Zn2SSe (space group Pmc2_1, No. 26), neutral vacancy on the selenium sublattice (V_Se) (site 2 of 2), 32-atom cell, from the pure elements | r2SCAN | formation energy 3.60 eV
CsNa5Bi2 (11-20) (space group P3m1, No. 156), 8.2 Å film | LDA | work function 2.54 eV
PtNi5 (space group P4/mmm), (101) surface, 12.5 Å film | PBEsol | surface energy 2.40 J/m2
Hg3Zn5S5Se3 (space group P3m1), neutral Hg vacancy (site 3 of 3), 48-atom cell | HSE06 | calculated gap between filled and empty levels 0.000 eV